First-principles data

Calculations on gaseous TaS (name: tantalum monosulfide) with B2GP-PLYP-D3(BJ)//ωB97X-D3(BJ) (remark: not checked against measurements; a ground state's spin is unsure) yield a vertical ionization energy of 7.47 eV and an adiabatic ionization energy of 7.46 eV.

Calculations on gaseous PH2(OtBu) (name: (tert-butoxy)phosphine) with PBE0-D3(BJ)//ωB97X-D3(BJ) (remark: not checked against measurements) yield a vertical ionization energy of 9.30 eV and an adiabatic ionization energy of 8.23 eV.

With r²SCAN-D4//ωB97X-D3(BJ), we obtain for gaseous TaH2Cl (name: chlorodihydridotantalum) (remark: not checked against measurements) a vertical ionization energy of 8.08 eV, an adiabatic ionization energy of 7.74 eV and a vertical electron affinity of 0.97 eV.

With PBE0-D3(BJ)//ωB97X-D3(BJ), we obtain for gaseous PF2Cl (name: chlorodifluorophosphine) a vertical ionization energy of 11.22 eV.

With r²SCAN-D4//ωB97X-D3(BJ), we obtain for gaseous SiMe(SH) (name: methyl(sulfanyl)silicon) (remark: not checked against measurements) a vertical ionization energy of 8.39 eV, an adiabatic ionization energy of 7.97 eV, a vertical electron affinity of 0.48 eV, an adiabatic electron affinity of 0.72 eV and an anion vertical detachment energy of 0.81 eV.

With B2GP-PLYP-D3(BJ)//ωB97X-D3(BJ), we obtain for gaseous SiPh(OMe)2 (name: dimethoxo(phenyl)silicon) (remark: not checked against measurements) a vertical ionization energy of 7.03 eV, an adiabatic ionization energy of 5.59 eV, a vertical electron affinity of 0.64 eV, an adiabatic electron affinity of 1.38 eV and an anion vertical detachment energy of 2.12 eV.

With ωB97M-V//ωB97X-D3(BJ), we obtain for gaseous AlCl (name: aluminium monochloride) a vertical ionization energy of 9.37 eV and an adiabatic ionization energy of 9.29 eV.

Calculations on gaseous Te(NH2)(NEtMe) (name: amido(ethylmethylamido)tellurium) with PBE0-D3(BJ)//ωB97X-D3(BJ) (remark: not checked against measurements) yield a vertical ionization energy of 7.88 eV, an adiabatic electron affinity of 0.41 eV and an anion vertical detachment energy of 1.63 eV.